| compound | symmetry | case | functional | remark | defect formation enthalpy with the Fermi energy at midgap [eV] |
|---|---|---|---|---|---|
| As₂H₄NO₇Sc | #14 | Si_As, Wyckoff 4e, x = 0.13, y = 0.59, z = 0.83, equilibrated with the competing phases the compound would decompose into | r2SCAN with HSE06 band edges | The perfect crystal gains by a distortion that a defect or a carrier set off in another calculation, so it is probably unstable at 0 K, and these numbers are for the undistorted form | 0.92 |